Calculated properties

Task: estimate the r²SCAN result for Mg₂SnN (P6₃/mmc).
Answer: 450 nm reflectance 59 %, 550 nm reflectance 59 %, 633 nm reflectance 63 % and 650 nm reflectance 63 %

Q: What does r2SCAN+rVV10 give for Ba₃LaTe₄ (Cmmm)?
A: The 450 nm reflectance is 25 %, the 550 nm reflectance is 17 %, the 633 nm reflectance is 13 % and the 650 nm reflectance is 13 %.

Q: What does r²SCAN give for CaPtAu₂ (P4/mmm)?
A: The 450 nm reflectance is 54 %, the 550 nm reflectance is 57 %, the 633 nm reflectance is 67 % and the 650 nm reflectance is 69 %.

Task: estimate the r²SCAN result for TiFe₂Pt₃ (Pmmm).
Answer: 450 nm reflectance 58 %, 550 nm reflectance 60 %, 633 nm reflectance 59 % and 650 nm reflectance 59 %